With DFT-PBEsol, we obtain for wurtzite InAs [P63mc] (+1.5% shear strain between [1-100] and [11-20]) a lowest zone-center optical phonon frequency (negative if imaginary) of 38.62 1/cm. With r2SCAN+rVV10, we obtain for trigonal tellurium (uniaxial strain ∥ [0001]: +1.2%) a lowest zone-center optical phonon frequency (negative if imaginary) of 86.82 1/cm.